UO (Fm-3m) was studied in r²SCAN+rVV10, where its spin moment at the U site equals 1.67 Bohr magnetons.
half-Heusler HfPdSn was studied in HSE06+D3, where its calculated electronic band gap equals 0.61 eV.
In the lab, RbF (Fm-3m) shows a bulk modulus of 26.93 GPa (rock salt, single crystal, 300 K, isothermal, ultrasonic pulse). rock-salt RbF was studied in RPBE, where its bulk elastic modulus equals 19 GPa.
Within HSE06, K2PdSe10 (#55) is found to have a cell volume per atom of 31.4 Å³ per atom.